Computed values

Q: What does PBEsol give for PtCo2Ni (P3m1) (-2.4% uniaxial strain along [1-100])?
A: The mean lateral strain ε_lat is 0.724 %.

Q: What does LDA give for 1T-SnSSe (+1.5% biaxial (0001) strain at constant perpendicular cell length) (remark: without LO-TO splitting)?
A: The highest Γ-point phonon frequency is 300 1/cm.